Calculations on Zn4Se2STe (space group I-42m) with Stillinger-Weber (force field) yield a θD^el of 297.4 K.
Calculations on a neutral Sn vacancy (V_Sn) in Ba3AlSn2O9 (space group P-3m1) (30 atoms/cell) with r2SCAN yield an electronic density of states near the Fermi level (within about 0.4 eV) of 0.821 states/eV per atom.
Calculations on S substituting for C (next to 6 V) in NbVC (space group P3m1) (1 in 12) with r2SCAN+SOC yield an electronic density of states near the Fermi level (within about 0.4 eV) of 0.536 states/eV per atom.
Calculations on a neutral Ti-on-Hf antisite (site 2 of 4) in a sheet of Hf4TiSSe9 (30-atom cell) with HLE17 yield a VBM depth below vacuum of 7.20 eV.
With PBEsol, we obtain for SnGeSi2O8 (space group P1) a mixing enthalpy with respect to Pc GeSiO4 and Pc SnSiO4 of -1.473 meV per atom.
With mBEEF, we obtain for the (100) facet of ordered Ga0.5Al0.5As (space group Imm2) (thickness t = 9.3 Å) a conduction band minimum below the vacuum level of 4.92 eV.
Calculations on the (110) facet of InAlAsSb (space group Pmn2_1) (thickness t = 3.7 Å) with PBEsol yield a calculated lowest direct bandgap of 1.700 eV.
With r2SCAN, we obtain for the (110) facet of TaNb3Ti2C6 (space group C2/m) (thickness t = 8.9 Å) a surface energy σ of 2.53 J/m^2.
Calculations on Bi substituting for As (Bi_As) in ordered ScAs0.5Sb0.5 (space group P4/mmm) (1 out of 8) with PET-OMat-S (machine-learned potential) yield a ΔE_sub of 1.12 eV.
With PBEsol, we obtain for Pb substituting for Sb (Pb_Sb) in Pd6SiSb2 (space group P31m) (1 out of 12) a ΔE_sub of 0.32 eV.
Calculations on Cs2Zn3S4 (space group Ibam) with GW (G0W0@r2SCAN) yield a calculated maximum bandgap in the neighbourhood of the Fermi energy of 4.452 eV and a calculated ε(lowest unoccupied) − ε(highest occupied) of 4.452 eV.
With PET-OMat-S+D3(BJ) (machine-learned potential), we obtain for a neutral Al antisite on the As site (Al_As) (next to 1 Al, 1 Ga and 2 In) in In2GaAl3As6 (space group P31m) (36-atom host supercell, chemical potentials taken from the elemental phases) a ΔEf of 2.62 eV.
Calculations on Ir substituting for Sr in tetragonal SrHfO3 (space group I4/mcm) (1 in 6) with HSE06 (remark: doubtful: it includes the strain energy of another functional's geometry) yield a ΔE_sub of 10.44 eV.
Calculations on the (10-10) facet of CuPd6AuSn4 (space group P-3m1) (thickness t = 11.7 Å) with HSEsol yield a calculated bandgap energy of 0.00 eV.
With HSE06, we obtain for the (110) facet of Sc4ZrAg5 (space group P4/mmm) (thickness t = 9.5 Å) an electronic density of states near the Fermi level (within about 0.2 eV) of 0.762 states/eV per atom.
With HSE06, we obtain for a neutral Se vacancy (V_Se) in LaYGeSe (space group R3m) (28-atom host supercell, chemical potentials taken from the elemental phases) (remark: doubtful: it includes the strain energy of another functional's geometry) a ΔEf of 4.81 eV.